First-principles data

* TaRu3AlZn in I4/mmm, #139: r²SCAN density 11.25 g/cm³, mean distance to the nearest neighbour 2.624 Å, lattice constant a 4.369 Å, lattice constant c 17.84 Å, mean distance from Al to its 14 nearest neighbours 2.807 Å, mean distance from Zn to its 14 nearest neighbours 2.803 Å
* NiCo2In3 in P4/mmm, #123: PBEsol density 9.806 g/cm³, mean distance to the nearest neighbour 2.668 Å, lattice constant a 3.098 Å, lattice constant c 9.193 Å, mean distance from the In site to its 8 nearest neighbours 2.673 Å
* NbPt in P4/nmm, #129: r²SCAN density 14.45 g/cm³, mean distance to the nearest neighbour 2.811 Å, lattice constant a 2.811 Å, lattice constant c 8.378 Å, mean distance from the Nb site to its 12 nearest neighbours 2.886 Å
* Al2S2Te in I41md, #109: r²SCAN density 3.167 g/cm³, mean distance to the nearest neighbour 2.338 Å, lattice constant a 7.112 Å, lattice constant c 10.19 Å, mean distance from the Al site to its 4 nearest neighbours 2.368 Å
* LaNi4Zn in Cmmm, #65: r²SCAN density 8.390 g/cm³, mean distance to the nearest neighbour 2.513 Å, lattice constant a 5.021 Å, lattice constant b 8.622 Å, lattice constant c 4.015 Å, mean distance from the Ni site to its first shell of neighbours 2.599 Å
* ordered Ta0.5Nb0.5Co3Al2 in I4/mmm, #139: r²SCAN density 8.396 g/cm³, mean distance to the nearest neighbour 2.476 Å, lattice constant a 3.937 Å, lattice constant c 18.77 Å, mean distance from Nb to its 12 nearest neighbours 2.709 Å, mean distance from Ta to its 12 nearest neighbours 2.709 Å
* L12 FePt3 in Pm-3m, +1.5% uniaxial strain along [110]: r²SCAN (remark: not the ground state) density 18.01 g/cm³, mean distance to the nearest neighbour 2.747 Å, shortest distance from Fe to its first shell of neighbours 2.747 Å, longest distance from Fe to its first shell of neighbours 2.791 Å, mean transverse strain -0.504 %; vs measured: unstrained FePt3 (isoferroplatinum, Pm-3m): density = 18.42 g/cm³ (calculated from X-ray cell)
* Ga5N3P2 in R-3m, #166: r²SCAN density 6.215 g/cm³, mean distance to the nearest neighbour 2.255 Å, lattice constant a 3.168 Å, lattice constant c 41.73 Å, mean distance from the Ga site to its first shell of neighbours 2.251 Å
* PtCdAgZn in P4mm, #99: r²SCAN density 11.93 g/cm³, mean distance to the nearest neighbour 2.747 Å, lattice constant a 2.954 Å, lattice constant c 7.670 Å, mean distance from the Cd site to its 12 nearest neighbours 2.953 Å
* ordered Mo0.5W0.5Se0.5S1.5 in Cm, #8: r²SCAN+D3(BJ) density 6.776 g/cm³, mean distance to the nearest neighbour 2.421 Å, lattice constant a 25.75 Å, lattice constant b 3.200 Å, lattice constant c 5.538 Å, β of the conventional cell 102.3 °
* MnCo3 in Pm-3m, #221: r²SCAN density 8.195 g/cm³, mean distance to the nearest neighbour 2.551 Å, lattice constant a 3.608 Å, mean distance from the Co site to its 12 nearest neighbours 2.551 Å
* AgHg2Ga in R3m, #160: r²SCAN density 11.63 g/cm³, mean distance to the nearest neighbour 2.933 Å, lattice constant a 3.243 Å, lattice constant c 27.22 Å, mean distance from the Hg site to its 12 nearest neighbours 3.092 Å
* NaAgZnSiTe4 in I-4, #82: r²SCAN density 4.853 g/cm³, mean distance to the nearest neighbour 2.644 Å, lattice constant a 6.733 Å, lattice constant c 11.09 Å, mean distance from Na to its 4 nearest neighbours 3.050 Å, mean distance from Ag to its 4 nearest neighbours 2.832 Å
* MgCd2Sn in P4/mmm: r²SCAN density 6.758 g/cm³, mean distance to the nearest neighbour 3.139 Å, lattice constant a 4.439 Å, lattice constant c 4.586 Å, mean distance from the Cd site to its 12 nearest neighbours 3.174 Å
* Ta2AgPt5 in P4/mmm, #123: r²SCAN density 19.09 g/cm³, mean distance to the nearest neighbour 2.807 Å, lattice constant a 3.976 Å, lattice constant c 7.953 Å, mean distance from the Pt site to its 12 nearest neighbours 2.812 Å
* Ta2WGe6 in C222, #21: r²SCAN density 11.52 g/cm³, mean distance to the nearest neighbour 2.638 Å, lattice constant a 4.915 Å, lattice constant b 8.593 Å, lattice constant c 6.697 Å, mean distance from the W site to its 10 nearest neighbours 2.765 Å
* BaPbCu4O6 in C2/m, #12: r²SCAN density 6.723 g/cm³, mean distance to the nearest neighbour 2.022 Å, lattice constant a 7.887 Å, lattice constant b 7.537 Å, lattice constant c 6.098 Å, β of the conventional cell 108.8 °
* Cu2PbGeCl6 in R-3, #148: HSE06 (remark: doubtful: the cell's symmetry or starting geometry may have kept it from a lower structure) density 3.921 g/cm³, mean distance to the nearest neighbour 2.364 Å, lattice constant a 6.773 Å, lattice constant c 19.82 Å, mean distance from the Cu site to its 6 nearest neighbours 3.075 Å
* Mn2Fe7 in P-31m: r²SCAN (remark: not the ground state; doubtful) density 9.210 g/cm³, mean distance to the nearest neighbour 2.416 Å, lattice constant a 4.194 Å, lattice constant c 5.927 Å
* NbV2SiC4 in P3m1: r²SCAN density 4.779 g/cm³, mean distance to the nearest neighbour 1.947 Å, lattice constant a 3.189 Å, lattice constant c 10.69 Å, mean distance from the V site to its 4 nearest neighbours 1.954 Å
* AuIrSe2 in R-3m, #166: HSE06 density 10.21 g/cm³, mean distance to the nearest neighbour 2.439 Å, lattice constant a 3.761 Å, lattice constant c 21.79 Å, mean distance from the Se site to its 4 nearest neighbours 2.470 Å
* Zn3BeN2O in P4/mmm, #123: r²SCAN density 5.844 g/cm³, mean distance to the nearest neighbour 1.838 Å, lattice constant a 3.074 Å, lattice constant c 7.495 Å, mean distance from the Zn site to its first shell of neighbours 2.164 Å
* Ag3Au2Zn in P4/mmm, #123: r²SCAN density 12.74 g/cm³, mean distance to the nearest neighbour 2.803 Å, lattice constant a 3.418 Å, lattice constant c 8.732 Å, mean distance from the Ag site to its 14 nearest neighbours 3.005 Å
* Y4AgAl3 in I4/mmm: r²SCAN density 4.758 g/cm³, mean distance to the nearest neighbour 3.129 Å, lattice constant a 5.096 Å, lattice constant c 14.63 Å, mean distance from the Y site to its 8 nearest neighbours 3.137 Å